{"compound": "the reactant complex of the gas-phase ligand exchange MoO2Cl2 + AlI3 → MoO2ClI + AlClI2", "system": "singlet", "method": "ωB97X-D3(BJ)", "Al-Cl distance (bond that the reaction forms) [Å]": 4.27, "Al-Cl Mayer bond order (bond that the reaction forms)": 0.00}
{"compound": "α-cristobalite SiO2(101) with 4.9 single silanols per nm²", "system": "band of the O-H stretch of hydrogen-bonded OH bonded to Si (one mode per cell) at the reacting site after the step Mo(CO)6 → Mo(CO)5* + CO, 1.6 nm² cell", "method": "r2SCAN+rVV10", "remark": "not checked against measurements; the product may have lower forms", "infrared intensity (per cell, field normal to the surface) [km/mol]": 170}
{"compound": "amorphous In-Ga oxide (In:Ga = 3:1)", "system": "O atom (bonded to 4 In; to 3 In without the defect; 3.96 Å from the defect) at an O vacancy (charge 0; the missing O was bonded to 4 In; nearest metals In at 1.9 Å, In at 2.1 Å, In at 2.3 Å, In at 3.0 Å and Ga at 3.2 Å)", "method": "DFT (r2SCAN)", "remark": "not checked against measurements; a learned potential made the glass; it may ionize in a larger cell; with the core hole its sign may differ", "initial-state O 1s binding-energy shift (relative to its element's mean in the defect-free film) [eV]": -0.34, "initial-state O 1s binding-energy shift (relative to the same atom without the defect) [eV]": 0.02}
{"compound": "otherwise H-covered Ge(110)", "system": "band of the antisymmetric Si-H stretch of SiH3 bonded to Ge (2 modes per cell) at the reacting site after the step SiH4(g) → SiH3* + H* (at two bonded surface atoms (bare Ge and bare Ge)), 1.4 nm² cell", "method": "r2SCAN+rVV10", "remark": "not checked against measurements; this method's intensities are noisy on Si and Ge, and weak ones by twofold or more; the product may have lower forms", "infrared intensity (per cell, field normal to the surface) [km/mol]": 0.1}
{"compound": "3C-SiC (F-43m) with Bi on 6.25% of the C sites (3.0×10²¹ cm⁻³)", "system": "periodic array of neutral dopants, at the undoped r2SCAN lattice, no spin-orbit coupling", "method": "TASK on r2SCAN geometries", "remark": "not checked against measurements", "shift on doping of the lowest level into which the conduction band edge splits [eV]": -1.506, "spectral weight of the lowest level into which the conduction band edge splits [%]": 30, "shift on doping of the second-lowest level into which the conduction band edge splits [eV]": 0.252, "spectral weight of the second-lowest level into which the conduction band edge splits [%]": 63}
{"compound": "cleavage of hydrogen from surface-bound CH₃CH₂C, with CH₃CHC and H both staying adsorbed, on NiSi₂(111) terminated by silicon", "method": "harmonic transition-state theory on RPBE//rev-vdW-DF2", "log10 of the forward rate constant in s⁻¹ (200 °C)": 5.2, "log10 of the forward rate constant in s⁻¹ (300 °C)": 6.6, "log10 of the forward rate constant in s⁻¹ (400 °C)": 7.6, "log10 of the backward rate constant in s⁻¹ (300 °C, per site at unit coverages)": 6.1}
{"compound": "S at the coincidence interface of Cu(111) with O-terminated α-quartz SiO2(0001)", "system": "substituting on the most compressed Cu site, one solute atom per 0.66 nm², matched at 4:1 surface cells, rotated by 0°, SiO2 strained by 2.8% and 2.8%", "method": "DFT (r2SCAN)", "remark": "not checked against measurements; an idealized interface, with no sites tried inside the SiO2", "segregation energy from a substitutional site in bulk Cu (negative if bound) [eV]": 0.19}
{"compound": "loss of PF₃ from Cr(PF₃)₂ to give Cr(PF₃) in the gas phase", "method": "PBE0-D3(BJ)//ωB97X-D3(BJ)", "remark": "not checked against measurements", "bond dissociation energy at 0 K [eV]": 0.32}
{"compound": "CH₃CH(C)NCHCNCCH₂ + O → CH₃CH(C)NCHCNCCH + OH reaction with all species adsorbed on Ni(111)", "method": "RPBE//rev-vdW-DF2", "remark": "not checked against measurements", "reaction energy (each species adsorbed separately) [eV]": 0.00}
{"compound": "gas-phase DEA channel Ge(NH₂)₃ + e⁻ → Ge(NH₂)₂ + NH₂⁻", "method": "PBE0-D3(BJ)//ωB97X-D3(BJ)", "remark": "not checked against measurements", "thermochemical threshold energy at 0 K [eV]": 0.96}
{"compound": "substitutional B atom in the top layer of Ru(101̄1)", "method": "rev-vdW-DF2", "height of B above the clean surface's top atoms [Å]": -0.48, "displacement of B from the lattice site [Å]": 0.48, "distance from B to the nearest Ru [Å]": 2.16, "Bader charge of B [e]": -0.21, "largest displacement of a host atom [Å]": 0.11}
{"compound": "gaseous MoCp2Cl2", "system": "name: dichlorobis(cyclopentadienyl)molybdenum", "method": "binary-encounter-Bethe (BEB) theory on Hartree-Fock orbitals with an ωB97M-V threshold", "remark": "not checked against measurements; Hartree-Fock's electronic state may differ from DFT's", "total electron-impact ionization cross section at 50 eV [Å²]": 31.3, "total electron-impact ionization cross section at 70 eV [Å²]": 32.9, "total electron-impact ionization cross section at 100 eV [Å²]": 31.8, "total electron-impact ionization cross section at 200 eV [Å²]": 25.0, "total electron-impact ionization cross section at 500 eV [Å²]": 14.6, "total electron-impact ionization cross section at 1000 eV [Å²]": 8.82}
{"compound": "orthorhombic NiSi", "space_group": "Pnma", "system": "hop of a host Si atom into an adjacent Si vacancy, hop length 3.16 Å, hop vector (-0.5, 0, 0.33) in units of the lattice vectors a, b, c", "method": "r2SCAN + a wind-force scattering model", "remark": "this method missed its lab check; its sign is often wrong in transition metals", "electron-wind coefficient K, the wind's effective charge times the resistivity (negative if pushed along the electron flow) (current along the jump) [μΩ cm]": -36, "electron-wind coefficient K, the wind's effective charge times the resistivity (negative if pushed along the electron flow) (current along a) [μΩ cm]": -32, "electron-wind coefficient K, the wind's effective charge times the resistivity (negative if pushed along the electron flow) (current along c) [μΩ cm]": -43}
{"compound": "Re(0001) with 1.0 Br/nm² on the terrace", "system": "etch step *ReBr + *Br → ReBr2(g) (the Re is an adatom, and takes Br from the terrace), surface unit cell of 1.05 nm²", "method": "RPBE//r2SCAN+rVV10", "remark": "not checked against measurements; a higher saddle may lie on the way; the open-shell product is less sure", "overall barrier (largest rise from any state to a later one, desorption included) [eV]": 4.92}
{"compound": "rhombohedral MoS₂", "system": "Ti interstitial defect", "method": "hybrid DFT (HSE06)", "remark": "a lower state may be missing; this method missed its lab check", "highest stable charge [e]": 2, "lowest stable charge [e]": 0.00}
{"compound": "substitutional Mg atom in the top layer of Ir(100)", "method": "RPBE on rescaled rev-vdW-DF2 geometries", "remark": "the same calculation in rev-vdW-DF2 missed its lab check on pure metals; the real surface reconstructs, unlike this one", "substitution energy (Mg taken from solid Mg, Ir returned to solid Ir) [eV]": -1.46, "segregation energy (from the like site 3.8 Å deep, negative if this site is favored) [eV]": -0.90}
{"compound": "gas-phase electron–AsFBr₂ collision process yielding the AsBr₂⁺ fragment ion, a neutral F atom and 2 free electrons", "method": "CCSD(T)//ωB97X-D3(BJ)", "remark": "not checked against measurements", "thermochemical threshold energy at 0 K [eV]": 12.82}
{"compound": "the gas-phase reaction Hf(N(CH3)2)4 + cyclo[CH2SiH2CH2SiH2] → Hf(CH2SiH2CH2SiH2N(CH3)2)(N(CH3)2)3", "system": "second reactant: a molecular model of a carbosilane ring of two Si; surface modeled: a low-k organosilicate", "method": "transition-state theory with Eckart tunneling on ωB97M-V//ωB97X-D3(BJ)", "remark": "not checked against measurements; another of the model's groups binds in the highest saddle, which may lie too low", "log10 of the rate constant in cm³ molecule⁻¹ s⁻¹ (100 °C, high-pressure limit)": -21.0, "log10 of the rate constant in cm³ molecule⁻¹ s⁻¹ (200 °C, high-pressure limit)": -20.2, "log10 of the rate constant in cm³ molecule⁻¹ s⁻¹ (300 °C, high-pressure limit)": -19.5, "log10 of the rate constant in cm³ molecule⁻¹ s⁻¹ (400 °C, high-pressure limit)": -19.1}
{"compound": "3R-InSe", "system": "K interstitial defect", "method": "hybrid DFT (HSE06)", "remark": "this charge state isn't settled", "distance from the K atom to its nearest neighbour, Se (charge +1) [Å]": 2.95}
{"compound": "amorphous TiO₂ with 4.1 OH/nm²", "system": "MoCl5 adsorbed on a full inhibitor layer of acetylacetone (enol) (bound by Hacac + OH* → C5H7O2* + H2O; 2.0 per nm²), less one molecule per cell,, 1.46 nm² surface unit cell", "method": "r2SCAN+rVV10", "remark": "one patch of a glass that a learned potential made", "shortest distance from the molecule's Cl to the surface's Ti [Å]": 2.84, "shortest distance from the molecule's Mo to the surface's O [Å]": 2.12, "height of the precursor's Mo above the undisturbed layer's top heavy atom [Å]": -0.6, "net Bader charge of the adsorbed molecule [e]": -0.16}
{"compound": "3C-CSi", "system": "O at the C position neighboring a Si vacancy, 3C polytype, charge +1, spin 3/2, about C3v symmetry, nucleus: Si with 4 C at 1.88 to 1.89 Å, 4.6 Å from the atom with the most spin, mean of 3 alike", "method": "r2SCAN on HSE06 geometries", "remark": "a state with opposed spins is lower; not HSE06's ground state", "net spin on the atom (in its Voronoi cell) [electrons]": 0.007}
{"compound": "isolated Si⁰–Mn⁰ atom pair", "system": "lowest unrestricted SCF solution located", "method": "scalar-relativistic r2SCAN", "expectation value of S² (1 Å apart)": 3.76, "expectation value of S² (1.1 Å apart)": 1.06, "expectation value of S² (1.2 Å apart)": 1.33, "expectation value of S² (1.3 Å apart)": 3.83, "expectation value of S² (1.4 Å apart)": 3.87, "expectation value of S² (1.5 Å apart)": 3.92}
{"compound": "reduced-density amorphous InGaZnO₄ (ρ = 4.75 g cm⁻³)", "system": "O atom (bonded to 1 In, 1 Ga and 1 Zn; 2.62 Å from the defect) at an O vacancy (charge 0; the missing O was bonded to 1 In, 1 Ga and 1 Zn; nearest metals In at 1.5 Å, Zn at 1.7 Å, Ga at 2.7 Å, Zn at 2.9 Å and Zn at 3.5 Å)", "method": "DFT (r2SCAN)", "remark": "such values missed their lab check; a learned potential made the glass; includes a lasting rearrangement of the glass", "quadrupole coupling C_Q of ¹⁷O [MHz]": 4.93, "field-gradient asymmetry η": 0.39}
{"compound": "adsorbed CH₃NC(CH₃)NCH₂ on Al₃Sc(111) (mixed Al/Sc termination, N precoverage 12.1 nm⁻²)", "system": "1.16 nm² surface supercell", "method": "r2SCAN+rVV10//rev-vdW-DF2", "remark": "the same calculation in rev-vdW-DF2 missed its lab check on clean surfaces; the surface itself rearranges; the layer has a lower arrangement that the search missed; may include a further rebuilding of the surface", "adsorption energy (negative if bound) [eV]": -4.85, "change in adsorption energy from the clean surface (positive if weaker) [eV]": -1.53}
{"compound": "a shorted capacitor of polar (Pca21) Hf0.5Zr0.5O2 (001) between Ru(0001) electrodes", "system": "8 cation planes thick, ordered alloy, hcp Ru strained to fit the film, abrupt single-domain model, polarization counted from cubic fluorite, polarized from bottom to top, with one O vacancy in the outermost layer at the bottom interface, one per 79 Å², neutral cell, planes counted from the interface that the polarization points away from", "method": "r2SCAN+rVV10", "remark": "not checked against measurements; the electrode is strained by up to 5.9%", "defect-induced band shift relative to the Fermi level in cation plane 7 [eV]": -0.03, "defect-induced band shift relative to the Fermi level in cation plane 8 [eV]": 0.00}
{"compound": "the aqueous cleavage of the Si-H bond of Si(SiH3)3-H (a cluster model of silicon) by NH3", "system": "3 further explicit waters, etchant at 1 mol/L, direct path with no adduct", "method": "r2SCAN-D4/SMD//B3LYP-D4", "remark": "this method missed its lab check; in ωB97M-V/SMD it lies below a neighboring minimum, so is no barrier from that side", "Gibbs energy of the second transition state relative to the separated reactants (H transfer, 25 °C) [kJ/mol]": 142.1}
{"compound": "metathesis reaction NbCl₅ + AlH₃ → NbHCl₄ + AlH₂Cl in the gas phase", "method": "CCSD(T)//ωB97X-D3(BJ)", "remark": "not checked against measurements; its basis overbinds saddles with such heavy atoms, so the barrier is probably too low", "transition-state enthalpy at 298 K (relative to the separated reactants, singlet path, step 2 of 2) [kJ/mol]": -103.6}
{"compound": "gas-phase reaction InH3(NCMe) → InH3 + MeCN", "system": "NCMe: acetonitrile", "method": "ωB97M-V//PBE0-D3(BJ)", "remark": "this method missed its lab check", "bond dissociation enthalpy at 298 K [kJ/mol]": 50.3, "Gibbs energy of reaction at 298 K and 1 bar [kJ/mol]": 18, "Gibbs energy of reaction at 500 K and 1 bar [kJ/mol]": -7, "Gibbs energy of reaction at 700 K and 1 bar [kJ/mol]": -31}
{"compound": "interstitial H at the θ-CuAl₂ (101)[010] symmetric tilt grain boundary", "system": "1.08 at/nm² of solute", "method": "RPBE", "remark": "not checked against measurements; a lower structure of the clean boundary exists", "segregation energy from the same sort of site in bulk CuAl2 (negative if bound) (most stable site) [eV]": -0.07}
{"compound": "chlorine-passivated Si(100)-2×1 surface with one chlorine atom on each dimer atom", "system": "etch step (*O)(*Si)(*SiCl)SiCl + HCl(g) → (*Si)(*SiCl)SiCl2···*OH (HCl adding across the Si-O back bond; O inserted in one of its back bonds), 1.18 nm² supercell", "method": "r2SCAN+rVV10", "remark": "not checked against measurements", "adsorption energy before reaction (negative if bound) [eV]": -0.15, "reaction energy (from the separated reactants to the product) [eV]": 1.07, "reaction energy (from the separated reactants to the product, at the best site found) [eV]": 0.96}
{"compound": "isolated K⁰–Co⁰ atom pair", "system": "lowest unrestricted SCF solution located", "method": "scalar-relativistic r2SCAN", "net number of unpaired spins (1.8 Å apart)": 2, "net number of unpaired spins (2 Å apart)": 2, "net number of unpaired spins (2.2 Å apart)": 2, "net number of unpaired spins (2.4 Å apart)": 2}
{"compound": "α-Al₂O₃", "system": "Ir at the Al position, net magnetization 2 μB (q = +2), 1 μB (q = +1)", "method": "DFT (r2SCAN)", "remark": "such values missed their lab check", "emission width at 0 K (electron capture at charge +2) [eV]": 0.68}